rev-vdW-DF2 gives adsorbed SiH₂I on the Si-terminated (011) facet of PtSi (axes chosen so that b < a < c) a shortest adsorbate-surface Si-Si bond length of 2.34 Å, an adsorbate Si–H bond length of 1.49 Å and an adsorbate Si–I bond length of 2.51 Å.
rev-vdW-DF2 gives SiH3SiH2 adsorbed on Ni/Si-terminated NiSi(111) precovered with 2.6 Si per nm² (1.16 nm² cell) a shortest adsorbate-surface Si-Si bond length of 2.36 Å, a maximum Si-H bond length within the adsorbate of 1.50 Å and a Si-Si bond length of the adsorbed species of 2.35 Å.
rev-vdW-DF2 gives SiHCH₃(ads) on Si-terminated MoSi₂(112), tetragonal phase a shortest adsorbate-surface Si-Si bond length of 2.28 Å, a nearest-neighbour Si_ads–Mo_surf distance of 2.62 Å, an adsorbate C–H bond length of 1.10 Å, an adsorbate C–Si bond length of 1.89 Å and an adsorbate Si–H bond length of 1.50 Å.
rev-vdW-DF2 predicts that SiH₂(ads) on TaSi₂(101̄2) with Si termination has a shortest adsorbate-surface Si-Si bond length of 2.48 Å, a nearest-neighbour Si_ads–Ta_surf distance of 2.59 Å, a nearest-neighbour H_ads–Ta_surf distance of 1.90 Å and a maximum Si-H bond length within the adsorbate of 1.76 Å.
rev-vdW-DF2 predicts that surface-bound SiCl on (210)-oriented TiSi (silicon termination, axial lengths b < c < a) has a shortest adsorbate-surface Si-Si bond length of 2.40 Å, a nearest-neighbour Si_ads–Ti_surf distance of 2.58 Å, a nearest-neighbour Cl_ads–Ti_surf distance of 2.44 Å and an adsorbate Si–Cl bond length of 2.26 Å.
rev-vdW-DF2 gives the SiI₂ adsorbate on the silicon-terminated (111) face of C54-structured TiSi₂ already covered by 17.6 additional silicon atoms per square nanometer (surface cell area 1.36 nm²) (remark: the surface itself rearranges; the layer rearranges into a lower form than its reference; the layer has a lower arrangement that the search missed; the search may have missed a lower arrangement of the layer) a shortest adsorbate-surface Si-Si bond length of 2.39 Å and an adsorbate I–Si bond length of 2.50 Å.
rev-vdW-DF2 predicts that SiH₃SiH₂(ads) on Mo₃Si(110) with Si termination (remark: an adsorbate has partly split) has a shortest adsorbate-surface Si-Si bond length of 2.31 Å, a nearest-neighbour Si_ads–Mo_surf distance of 2.50 Å, a nearest-neighbour H_ads–Mo_surf distance of 1.83 Å, a maximum Si-H bond length within the adsorbate of 1.69 Å and a Si-Si bond length of the adsorbed species of 2.71 Å.
rev-vdW-DF2 gives SiHF adsorbed on Si-terminated tetragonal WSi2(112) (remark: the surface itself rearranges) a shortest adsorbate-surface Si-Si bond length of 2.29 Å, a nearest-neighbour Si_ads–W_surf distance of 2.55 Å, an adsorbate F–Si bond length of 1.63 Å and an adsorbate Si–H bond length of 1.50 Å.
rev-vdW-DF2 predicts that SiClI(ads) on NbSi₂(101̄2) with Si termination (remark: some starts fell apart, so it may be short-lived) has a shortest adsorbate-surface Si-Si bond length of 2.41 Å, a nearest-neighbour Si_ads–Nb_surf distance of 2.51 Å, a nearest-neighbour I_ads–Nb_surf distance of 3.02 Å, an adsorbate Cl–Si bond length of 2.08 Å and an adsorbate Si–I bond length of 2.65 Å.
rev-vdW-DF2 predicts that SiCl2N(CH3)2 adsorbed on Si-terminated ZrSi2(021) (axes c < a < b) has a shortest adsorbate-surface Si-Si bond length of 2.33 Å, a nearest-neighbour Cl_ads–Zr_surf distance of 2.97 Å, an adsorbate C–N bond length of 1.46 Å, an adsorbate N–Si bond length of 1.71 Å and a maximum Si-Cl bond length within the adsorbate of 2.12 Å.
rev-vdW-DF2 gives SiFCH3 adsorbed on Si-terminated NiSi2(111) a shortest adsorbate-surface Si-Si bond length of 2.43 Å, a nearest-neighbour Si_ads–Ni_surf distance of 2.84 Å, an adsorbate C–H bond length of 1.10 Å, an adsorbate C–Si bond length of 1.88 Å and an adsorbate Si–F bond length of 1.64 Å.